1. CaIrPtSi2 in P4/nmm, (100) surface, 8.2 Å film: MVS density of states within about 0.2 eV of the Fermi level 0.449 states/eV per atom